Computed values

Compound & Theory & Remark & Result \\
\hline
InTe(111)/InS(100) contact & r2SCAN+rVV10 with HSE06 band edges & this method failed a lab check: a barrier's change between two metals on one substrate & Ec − EF at the interface 0.10 eV; EF − Ev at the interface 1.79 eV \\
P6222 NbSi2(10-11) on R-3m KLuS2(0001) & r2SCAN+rVV10 & - & shortest interfacial contact distance 3.22 angstrom; interfacial dipole 2.80 eV \\
P63/mmc Cr2AlC(0001) on Fdd2 Sr3P4(010) & r2SCAN+rVV10 with HSE06 band edges & this method failed a lab check: a barrier's change between two metals on one substrate & Ec − EF at the interface 0.85 eV; EF − Ev at the interface 0.65 eV \\
Cu(111) on BiOCl(001) (matlockite structure) & r2SCAN+rVV10 & - & interlayer distance at the interface 2.70 angstrom \\
I41/amd YSi2(001) on Pnma YScO3(001) & r2SCAN+rVV10 & this method failed a lab check: work of separation & separation work 1.52 J/m2 \\
P63/mmc Ti3SiC2(0001) on I4/mmm Ba4Sb2O(001) & r2SCAN+rVV10 & - & shortest interfacial contact distance 2.67 angstrom \\
Zr(0001) on fluorite-structured CaF2(110) & r2SCAN+rVV10 & this method failed a lab check: a work of adhesion's change between two substrates & ideal work of separation (W_sep) 0.97 J/m2; work of adhesion (capped at twice the metal surface energy) 0.97 J/m2; wetting angle θ 120 deg \\
I-42d AgAlS2(110) on I-42d AgGaS2(110), fit 3 & HSE06 & this method missed its lab check & valence-band edge of AgAlS2 above that of AgGaS2 -0.30 eV; conduction-band edge of AgAlS2 above that of AgGaS2 0.61 eV \\
GdGaO3(001) deposited on BP(110) & r2SCAN+rVV10 & - & separation work 2.41 J/m2; shortest interfacial contact distance 1.44 angstrom; interfacial dipole -2.26 eV \\
RhSb/GaN(000-1) contact & r2SCAN with HSE06 band edges & this method failed its lab check & Ec − EF at the interface 1.81 eV; EF − Ev at the interface 1.34 eV \\
ScB12(110) deposited on zinc-blende BN(110) & r2SCAN+rVV10 & this method failed a lab check: work of separation & separation work 1.66 J/m2 \\
PbSnO3/SrSnO3 interface, pseudomorphic on PbSnO3(001) & a dielectric-dependent hybrid + spin-orbit coupling & this method failed a lab check: barrier for electrons & conduction-band edge of SrSnO3 above that of PbSnO3 -0.023 eV \\